Formula	Case	Functional	Remark	Peak absorption cross section at the oxygen K edge (1st peak out of 2) [Mb]	Absolute height of the 2nd of 2 peaks in the oxygen K-edge absorption spectrum [Mb]
amorphous oxide with a metal composition of In:Ga:Zn = 4:1:1	O atom (of a hydroxyl; neighbours In at 2.09 Å (which has 6 O), In at 2.19 Å (5 O); H at 0.976 Å; 0.98 Å from the defect) at interstitial H (charge +1; as a hydroxyl; nearest metals Zn at 2.5 Å, In at 2.6 Å, In at 2.6 Å, In at 3.3 Å and Zn at 3.4 Å), spectrum broadened by 1 eV, photon energies calibrated using the experimental ZnO peak	r2SCAN with half a core hole	not checked against measurements; a learned potential made the glass	0.84	1.43